Computed values

1. polar o-phase (Pca21) ZrO2(001) with RhAl(110) top and bottom contacts shorted together, 8 cation planes thick, CsCl-type RhAl strained to fit the film, abrupt single-domain model, polarization counted from cubic fluorite, polarized from bottom to top, with one O moved from the film's outermost layer into the electrode at the top interface, one per 80 Å², neutral cell: r2SCAN+rVV10 (remark: not checked against measurements; an electrode reconstructed; the defect may be spread over several sites) relaxed nearest-neighbour distance from the displaced O to Al 1.83 Å